1. Cs2LiSbCl6 in #225, gap: HSE06: the Bethe-Salpeter equation (on r2SCAN's bands) Bethe-Salpeter binding energy E_b of the first singlet exciton 0.868 eV, E(first bright exciton) − E(S_1) 0.000 meV, offset above S_1 of the lowest singlet exciton that is not optically dark 0.000 meV, total oscillator strength per unit volume of the lowest-energy bright exciton 3.22 per nm³, oscillator strength f of the lowest-energy bright exciton, maximized over light polarization 3.2 per nm³, singlet–triplet exchange splitting of the lowest exciton 977.4 meV
2. corundum-type Mg4Ta2O9: G0W0 with the Bethe-Salpeter equation (from r2SCAN) calculated E_g^opt (G0W0+BSE) 5.83 eV, lowest zero-momentum exciton energy E_X (G0W0/BSE) 5.83 eV, calculated binding energy of the exciton associated with the optical gap 1.11 eV
3. L12 Ni3Ge in Pm-3m, (110) surface: r²SCAN vacuum work function 4.7 eV
4. KAu3Sn3 in #59, (001) surface plane: r²SCAN surface formation energy 0.4 J/m2
5. Mg2InAsN4 in #31, (110) surface plane: r²SCAN surface formation energy 1.5 J/m2
6. HfSnTe4 in #36: vdW-DF3-opt2 crystal density 7.18 g/cc, decomposition energy ΔE_d (compound minus competing phases) 45 meV/atom
7. Sc3Ir5Si2 in #127: r2SCAN+rVV10 volume 16 Å3/atom
8. LuBi7Cd16Sb8O48 in #146: r2SCANh formation enthalpy -1.5 eV/atom